First-principles data

When a 2D sheet of CdI2-type MgI2 (1L) is calculated with r2SCAN+D3(BJ), the mean nearest-neighbor separation is 2.925 Å, the vertical height h between the lowest and highest atoms is 3.341 Å and the unit-cell parameter a is 4.159 Å.
We ran r2SCAN meta-GGA on the (010) face of In3GaAs2Sb2 (Cm, no. 8) (11.0 Å thick film) and found that its VBM depth below vacuum is 4.90 eV.